We ran r2SCAN+U on Cr(SeO$_4$)F [C2/c] and found that its computed E$_g$ is 2.8 eV.
We ran r2SCAN+U on Zr$_2$MoO$_4$(PO$_4$)$_2$ [C2/c] and found that its computed E$_g$ is 3.5 eV.
We ran DD-r2SCANH with spin-orbit coupling on SrLaO$_2$I [Cmcm] and found that its computed E$_g$ is 5.4 eV.
When MgS$_2$O$_7$ [P2$_1$] is calculated with evGW0, the computed E$_g$ is 10.6 eV.
We ran G0W0 with spin-orbit coupling on Tl$_2$TeSe$_4$ [C2/m] and found that its computed E$_g$ is 0.9 eV.
We ran DD-r2SCANH with spin-orbit coupling on Sr2BrCl3 [Pn-3m] and found that its computed E$_g$ is 7.8 eV.
When Ca$_3$ScBN$_4$ [C2/m] is calculated with TASK, the computed E$_g$ is 2.2 eV.
We ran r2SCAN on U$_3$P$_2$S$_4$ [Pmmn] and found that its computed E$_g$ is 0.0 eV.
We ran GW (G0W0@r2SCAN) on CsCl-type RbBr [Pm-3m] (start: r²SCAN) and found that its computed E$_g$ is 7.1 eV. In experiments on RbBr (rocksalt, Fm-3m), the band gap is 7.4 eV.
When beta-CrPO$_4$ is calculated with r2SCAN+U, the computed E$_g$ is 2.5 eV.
We ran PBE on CrGeS$_3$ [R$\bar{3}$] and found that its computed E$_g$ is 1.3 eV.
We ran r2SCAN+U on LiCrTcO4 [Imm2] and found that its computed E$_g$ is 1.7 eV.